Computed values

HSE06 ΔSCF on r2SCAN+rVV10 geometries gives a C atom (bonded to 3 H and C) of intact adsorbed BuOH on hydroxylated m-HfO₂(1̄11) slab with 2.3 singly coordinated and 2.3 bridge-bonded OH groups per nm² of surface (adsorption density 0.76 nm⁻²) (remark: its lab check passed, but had no case like this) a C 1s core-level binding energy (CLBE, from the surface's pre-adsorption vacuum level, aligned to one measured peak) of 290.29 eV. PBEsol ΔSCF on r2SCAN+rVV10 geometries gives a C atom (bonded to H and 2 C, and to Ir of the surface; C-C 1.44 to 1.45 Å, C-surface Ir 2.34 Å) of intact adsorbed CoCp2 on clean Ir(111) (adsorption density 0.98 nm⁻²) (remark: its lab check passed, but had no case like this; partly dissociated, with a bond stretched by over 18%) a C 1s core-level binding energy (CLBE, Fermi-level reference, aligned to one measured peak) of 284.36 eV. r2SCAN ΔSCF on r2SCAN+rVV10 geometries predicts that a C atom (in C9H23Al2O2; bonded to 3 H and C; one of 4 alike) of the adsorbed product of the step O-SiMe3* + [AlMe2(OiPr)]2 → O-Al2Me3(OiPr)2* + SiMe4 (earlier: SiMe3(NMe2) binds at O-H and loses NMe2 as HNMe2) on OH-terminated α-cristobalite SiO₂(101) bearing 4.9 single Si–OH groups per square nanometer (adsorption density 0.61 nm⁻²) (remark: its lab check passed, but had no case like this; the product may have lower forms) has a C 1s core-level binding energy (CLBE, from the surface's pre-adsorption vacuum level, aligned to one measured peak) of 290.37 eV. r2SCAN ΔSCF on r2SCAN+rVV10 geometries gives a C atom (bonded to 2 H, N and C; C-N 1.41 Å, C-C 1.51 Å) of intact adsorbed NEt3 on 0.25 ML O(hcp)/Ru(0001)-(2×2) (adsorption density 0.99 nm⁻²) (remark: its lab check passed, but had no case like this) a C 1s core-level binding energy (CLBE, Fermi-level reference, aligned to one measured peak) of 285.17 eV. PBEsol ΔSCF on r2SCAN+rVV10 geometries gives a C atom (bonded to 3 H and N; one of 6 alike) of intact adsorbed HfCp(NMe2)3 on clean W(110) (adsorption density 0.88 nm⁻²) (remark: its lab check passed, but had no case like this) a C 1s core-level binding energy (CLBE, Fermi-level reference, aligned to one measured peak) of 285.47 eV. RPBE ΔSCF on r2SCAN+rVV10 geometries predicts that a C atom (bonded to 3 H and In, and to Ru of the surface; one of 2 alike) of intact adsorbed InMe3 on pristine RuAl(110) (adsorption density 1.00 nm⁻²) (remark: its lab check passed, but had no case like this; at best metastable, as a reacted form is lower) has a C 1s core-level binding energy (CLBE, Fermi-level reference, aligned to one measured peak) of 283.39 eV. PBEsol ΔSCF on r2SCAN+rVV10 geometries predicts that a C atom (in C2H6In; bonded to 3 H and In; one of 2 alike) of reacted InMe3 (split into C2H6In (on F) and CH3 (on Al)) on amorphous Al₂O₃ with 7.2 F atoms/nm² (adsorption density 0.90 nm⁻²) (remark: its lab check passed, but had no case like this; one small patch, and a learned potential made the glass; the surface is metastable, as it has a lower form; other products may be lower) has a C 1s core-level binding energy (CLBE, from the surface's pre-adsorption vacuum level, aligned to one measured peak) of 291.07 eV. PBEsol ΔSCF on r2SCAN+rVV10 geometries predicts that a C atom (in C6H13S; bonded to 2 H and 2 C; one of 4 alike) of reacted HexSH (split into C6H13S (on Mo) and H (on Mo)) on clean Mo(110) (adsorption density 0.89 nm⁻²) (remark: its lab check passed, but had no case like this; other products may be lower) has a C 1s core-level binding energy (CLBE, Fermi-level reference, aligned to one measured peak) of 284.60 eV. PBEsol ΔSCF on r2SCAN+rVV10 geometries gives a C atom (bonded to 2 H and 2 C; one of 2 alike) of intact adsorbed BuNH2 on amorphous Si3N4 with 4.3 NH2 and 4.3 NH per nm² (coverage 0.86 per nm²) (remark: its lab check passed, but had no case like this; one small patch, and a learned potential made the glass; the surface is metastable, as it has a lower form; a bond of the surface opens) a C 1s core-level binding energy (CLBE, from the surface's pre-adsorption vacuum level, aligned to one measured peak) of 290.05 eV. r2SCAN ΔSCF on r2SCAN+rVV10 geometries gives a C atom (in CO; bonded to O, and to O and In of the surface) of reacted CO (turned into CHO2 (with OH from the slab, on In and Zn)) on a-InGaZnO₄ (6.9 OH/nm²) (adsorption density 0.86 nm⁻²) (remark: its lab check passed, but had no case like this; one small patch, and a learned potential made the glass; the surface is metastable, as it has a lower form; other products may be lower; less sure, as electrons probably drifted into a level that the hole pulls down) a C 1s core-level binding energy (CLBE, from the surface's pre-adsorption vacuum level, aligned to one measured peak) of 292.80 eV. r2SCAN ΔSCF on r2SCAN+rVV10 geometries gives a C atom (in C5H13O2Si; bonded to 2 H, C and Si) of the adsorbed product of the step Si-H* + Si(nPr)(OMe)3 → Si-Si(nPr)(OMe)2* + MeOH on 2×1-reconstructed Si(100) slab with both atoms of every dimer singly H-terminated (adsorption density 0.85 nm⁻²) (remark: its lab check passed, but had no case like this; the product may have lower forms) a C 1s core-level binding energy (CLBE, from the surface's pre-adsorption vacuum level, aligned to one measured peak) of 288.84 eV.